First-principles data

We ran PBEsol ΔSCF on r²SCAN+rVV10 geometries on a surface Ru atom (bonded to 9 Ru, and to N of the adsorbate; 1.2 Å below the adsorbate-free surface's top heavy atom) beside intact adsorbed 1,2,4-triazole on (0001) face of ruthenium with 25% of its hcp hollows filled by oxygen in a 2×2 superstructure (coverage 0.99 per nm²) (remark: its lab check passed, but had no case like this) and found that its core-level Ru 3d5/2 binding energy (from the Fermi level, calibrated to one measured line) is 279.78 eV and its core-level Ru 3d5/2 binding-energy shift (relative to the substrate's own line) is -0.22 eV.